Simulation summary

crystal  theory  remark  reaction energy (each species adsorbed separately) [eV]
reaction Si2* → 2 Si* on Al-terminated γ-TiAl(110)  rev-vdW-DF2  not checked against measurements  0.51
the reaction Al(CH3)3* + TaI5* → Al(CH3)3I* + TaI4* on Al-terminated Al3Ta(110)  rev-vdW-DF2  this method puts whole depositions too far uphill  -0.85